fcc Ir(111) with 3.9 Cl atoms per nm², deposited at random and annealed, mean of 2 samples, 102 Å² surface cell / PBEsol + spin-orbit coupling + Boltzmann transport (remark: the same calculation in r2SCAN missed its lab check) / diffusivity of surface scattering, 1 - p (0 if perfectly specular) 0.868 / resistivity size-effect coefficient per surface, Δρ × t, thick-film limit 5.41 μΩ cm nm
(10-11) surface of hexagonal close-packed ruthenium with one adsorbed fluorine atom per surface cell, as-cut d$_{12}$ = 0.34 Å, 105 Å² surface cell / r2SCAN + Boltzmann transport (remark: this method missed its lab check) / diffusivity of surface scattering, 1 - p (0 if perfectly specular) 0.616 / excess resistivity × film thickness per surface, thick-film limit, mean over current directions 5.55 μΩ cm nm / one surface's contribution to (ρ − ρ$_{0}$)d in a thick film with current along [1-210] 5.11 μΩ cm nm / one surface's contribution to (ρ − ρ$_{0}$)d in a thick film with current along [10-1-2] 5.99 μΩ cm nm / diffuse electron scattering cross section per defect 9.8 Å² / rise in ρd above the clean-surface value, normalised to one defect per nm² 0.89 μΩ cm nm
CsCl-type NiAl(111), Ni termination, smooth bare surface, p(1×1) cell / LAK + Boltzmann transport (remark: the same calculation in r2SCAN missed its lab check on pure metals) / diffusivity of surface scattering, 1 - p (0 if perfectly specular) 0.802 / resistivity size-effect coefficient per surface, Δρ × t, thick-film limit 12.73 μΩ cm nm / pre-relaxation diffuseness 1 - p of electron scattering (0 if perfectly specular) 0.807 / excess resistivity × film thickness per surface, thick-film limit, assuming completely diffuse surface scattering 15.86 μΩ cm nm
fcc Rh(100) with one adsorbed Rh atom per cell, cell cross-section parallel to the surface: 116 Å² / PBEsol + Boltzmann transport (remark: the same calculation in r2SCAN missed its lab check) / diffusivity of surface scattering, 1 - p (0 if perfectly specular) 0.554 / resistivity size-effect coefficient per surface, Δρ × t, thick-film limit 3.72 μΩ cm nm / diffuse electron scattering cross section per defect 20.1 Å² / rise in ρd above the clean-surface value, normalised to one defect per nm² 1.35 μΩ cm nm
CsCl-type RhAl(110) with 8.0 F atoms/nm², randomly deposited and annealed, averaged over 2 configurations, surface cell area 100 Å² / LAK + Boltzmann transport (remark: the same calculation in r2SCAN missed its lab check on pure metals; a wider cell would probably scatter more) / diffusivity of surface scattering, 1 - p (0 if perfectly specular) 0.381 / excess resistivity × film thickness per surface, thick-film limit, mean over current directions 11.17 μΩ cm nm / one surface's contribution to (ρ − ρ$_{0}$)d in a thick film with current along [001] 13.24 μΩ cm nm / one surface's contribution to (ρ − ρ$_{0}$)d in a thick film with current along [1-10] 9.22 μΩ cm nm
bcc Mo(111) with one adsorbed H atom per cell, 155 Å² surface cell / r2SCAN + Boltzmann transport (remark: this method missed its lab check) / diffusivity of surface scattering, 1 - p (0 if perfectly specular) 0.946 / resistivity size-effect coefficient per surface, Δρ × t, thick-film limit 10.93 μΩ cm nm / diffuse electron scattering cross section per defect -1.6 Å² / rise in ρd above the clean-surface value, normalised to one defect per nm² -0.18 μΩ cm nm
Al-terminated θ-CuAl2(110) with a flat, clean surface, cut with its top layer 1.35 Å above the next (Al) layer, termination variant 1, primitive surface cell / LAK + Boltzmann transport (remark: the same calculation in r2SCAN missed its lab check on pure metals) / diffusivity of surface scattering, 1 - p (0 if perfectly specular) 0.396 / excess resistivity × film thickness per surface, thick-film limit, mean over current directions 5.33 μΩ cm nm / one surface's contribution to (ρ − ρ$_{0}$)d in a thick film with current along [001] 4.32 μΩ cm nm / one surface's contribution to (ρ − ρ$_{0}$)d in a thick film with current along [1-10] 6.33 μΩ cm nm / pre-relaxation diffuseness 1 - p of electron scattering (0 if perfectly specular) 0.429 / excess resistivity × film thickness per surface, thick-film limit, assuming completely diffuse surface scattering 13.44 μΩ cm nm
bcc W(110) with an ordered adlayer of one H atom per primitive surface cell, p(1×1) cell / PBEsol + Boltzmann transport (remark: the same calculation in r2SCAN missed its lab check; the layer's order was imposed; the layer has no moiré or disorder to scatter from) / diffusivity of surface scattering, 1 - p (0 if perfectly specular) 0.073 / excess resistivity × film thickness per surface, thick-film limit, mean over current directions 0.98 μΩ cm nm / one surface's contribution to (ρ − ρ$_{0}$)d in a thick film with current along [001] 0.56 μΩ cm nm / one surface's contribution to (ρ − ρ$_{0}$)d in a thick film with current along [1-10] 1.39 μΩ cm nm
CsCl-type RuAl(210), Ru termination, smooth bare surface, p(1×1) cell / PBEsol + Boltzmann transport (remark: the same calculation in r2SCAN missed its lab check on pure metals) / diffusivity of surface scattering, 1 - p (0 if perfectly specular) 0.726 / excess resistivity × film thickness per surface, thick-film limit, mean over current directions 7.34 μΩ cm nm / one surface's contribution to (ρ − ρ$_{0}$)d in a thick film with current along [001] 1.79 μΩ cm nm / one surface's contribution to (ρ − ρ$_{0}$)d in a thick film with current along [1-20] 12.89 μΩ cm nm / pre-relaxation diffuseness 1 - p of electron scattering (0 if perfectly specular) 0.706 / excess resistivity × film thickness per surface, thick-film limit, assuming completely diffuse surface scattering 10.11 μΩ cm nm